ZnAl2Se2S2 in C2 was studied in r2SCAN, where its EFG tensor eigenvalue V_zz for S equals -8.18 ×10²¹ V/m², its η of the EFG at S equals 0.18, its unsigned quadrupole coupling constant (QCC) of S equals 13.7 MHz and its highest-frequency S NQR line equals 6.90 MHz.

AcCs3Nb2O8 in P-3m1, No. 164 was studied in r2SCAN, where its m*_DOS (electrons) equals 1.6 mₑ, its conduction-band effective DOS at 300 K equals 5.1e+19 cm⁻³, its energy separation to the next conduction band equals 0.00 eV, its hole eff. mass equals 7.4 mₑ, its hole density-of-states effective mass equals 13 mₑ and its N_V (300 K) equals 1.2e+21 cm⁻³.